Simulation summary

Calculations on Ca3Sc [P312] with r²SCAN yield a highest magnetic moment on any atom of 0.63 μ_B, a magnetization of 0.00 T, an absolute value of the spin polarization at EF of 0.00 % and an E(lowest non-FM order) − E(FM) of -44 meV per magnetic atom.